Calculated properties

| crystal | space group | theory | volume [Å^3/atom] |
|---|---|---|---|
| Zr3Te2Se | R32 | DFT-HSE06 | 22.4 |
| HgCaSr4 | P4/mmm | DFT-PBEsol | 42.6 |